First-principles data

H2 adsorbed on amorphous SiO2 with 4.1 OH per nm², carrying the product of O-H* + WF6 → O-WF5* + HF (1.45 nm² cell) was studied in ωB97M-V//r2SCAN+rVV10 (remark: not checked against measurements; one patch of a glass that a learned potential made; the reference surface relaxed to a lower form; the slab has a lower form), where its molecular adsorption energy (negative if bound) equals -0.06 eV.